Calculated properties

Calculations on Rh₂TiSn(111) surface [I4/mmm] with r²SCAN yield a work function Φ of 4.29 eV. Calculations on the (001) surface of SmRuGe [I4/mmm] with r²SCAN yield a surface energy of 0.53 J/m^2. With r²SCAN, we obtain for Sc₃Ag₂Zn₂(110) surface [I4/mmm] a surface energy of 1.35 J/m^2. Calculations on CuRhVO₆ [P4̄2₁m] with r²SCAN yield a shear modulus μ of 76 GPa and an elastic modulus of 204 GPa. Calculations on Mg₃RuW₄O₁₆ [P1̄] with r²SCAN+U yield a V/N of 10.9 Å^3/atom. Calculations on double perovskite Cs₂NaLuCl₆ with r²SCAN+rVV10 yield a ρ of 3.83 g cm⁻³, a signed distance to the hull of all other phases (positive above) of -32 meV atom⁻¹ and a cohesive energy of 4.04 eV atom⁻¹. With r²SCAN, we obtain for LiRhSi₂O₆ [C2/c] a shear modulus μ of 75.1 GPa. Calculations on the (201) surface of FeAs2O4 [P42/mbc] with r²SCAN+U+rVV10 yield a surface energy of 0.56 J/m^2. Calculations on ZnBeSe₂ [Pna2₁] with HSE yield a calculated band-gap energy of 3.64 eV. Calculations on ordered LiGa₀.₈Al₂.₂O₂N₂ [Pmc2₁] with r²SCAN yield a STH binding energy of 0.01 eV and a STH level depth of 0.78 eV. With r²SCAN, we obtain for SrCo₄Si₂ [P4/nmm] (remark: the magnetic order is undecided) a total magnetic moment per atom of 0.00 μB per atom. With r²SCAN, we obtain for Co₃NiSi₈ [I4/mmm] an average energy of a set of vacancies of 1.96 eV. With GGA-PBEsol, we obtain for Ba₃Ga₃Ti₂NbO₁₄ [P321] a total magnetic moment per atom of 0.00 μB per atom. Calculations on Cs₂LiAlAsP [C2/m] with HSE yield a calculated band-gap energy of 2.18 eV. Calculations on MgGa₂N₂ [R3̄m] with r²SCAN yield a shear modulus μ of 108 GPa and an elastic modulus of 262 GPa. With r²SCAN, we obtain for MnPd₄In [Cmcm] a largest local moment of 4.16 Bohr magnetons, a μ_0M_s of 0.00 T, a modulus of the electron spin polarization P(E_F) of 0.00 % and a magnetic energy difference ΔE = E_other − E_FM (lowest-energy other order) of -16 meV per magnetic atom. With r²SCAN, we obtain for KBa5BiZn3Ge5O21 [P21] a heat of formation of -2.17 eV atom⁻¹. Calculations on ZrSiO4 [I41/amd] with r²SCAN yield a bulk modulus B_0 of 226 GPa. In experiments on it, the bulk modulus is 234 GPa (zircon, single crystal, 298 K, assumed K' of 4; data considered anomalous, high-pressure X-ray diffraction). Calculations on In₃Hf₆N₄ [P6̄m2] with r²SCAN yield a ρ of 11.89 g cm⁻³, a signed distance to the hull of all other phases (positive above) of 42 meV atom⁻¹, a cohesive energy of 6.22 eV atom⁻¹ and an electronic DOS g(E_F) of 0.41 per eV per atom. With r²SCAN+rVV10, we obtain for La₃BiN [Pm3̄m] (remark: with spin-orbit coupling) a signed distance to the hull of all other phases (positive above) of 48 meV atom⁻¹. With r²SCAN, we obtain for BaNiP(112̄3) surface [P6₃/mmc] (spin polarisation off) a surface energy of 0.67 J/m^2. Calculations on the (20-1) surface of RaB2O4 [C2/m] with r²SCAN+rVV10 yield a surface energy of 0.52 J/m^2. With HSE06+D3, we obtain for SnO [P4/ncc] a calculated min. direct gap of 1.52 eV, a calculated band gap with SOC of 1.44 eV, a ρ of 5.91 g cm⁻³ and a signed distance to the hull of all other phases (positive above) of 147 meV atom⁻¹. Measurements on SnO (P4/nmm) find a smallest direct gap of 2.5 eV and a band gap of 0.7 eV (indirect, optical absorption). Measurements on SnO (tP4, P4/nmm) find a density of 6.45 g/cm³. Calculations on Pt₅Ag₂In(112) surface [P4/mmm] (slab: large) with r²SCAN yield a ΔE_H₂O* (r2SCAN) of -0.44 eV, a ΔE_NH₃* (r2SCAN) of -0.85 eV and an adsorption energy of H₂O relative to that of NH₃ at the r²SCAN level of 0.41 eV.